Simulation summary

Within r2SCAN+rVV10, Na2Ba3O4 (sodium barium oxide) (space group R-3m) is found to have a theoretical density of 5.19 g/cm³, a ΔE vs. competing phases of 4 meV per atom and an atomisation energy per atom of 4.60 eV per atom.

the Pt-Be compound Pt3Be (space group Pm-3m) was studied in r2SCAN meta-GGA, where its theoretical density equals 17.79 g/cm³, its ΔE vs. competing phases equals 169 meV per atom, its atomisation energy per atom equals 5.48 eV per atom and its N(EF) equals 0.71 per eV per atom.

Within r2SCAN meta-GGA, Zn2Be3Te5 (space group C2) is found to have a theoretical density of 5.32 g/cm³, a ΔE vs. competing phases of 9 meV per atom and an atomisation energy per atom of 3.07 eV per atom.

Ba8Pd15B (barium palladium boride) (space group R3m) was studied in r2SCAN meta-GGA, where its theoretical density equals 8.47 g/cm³, its ΔE vs. competing phases equals 75 meV per atom, its atomisation energy per atom equals 4.06 eV per atom and its N(EF) equals 0.46 per eV per atom.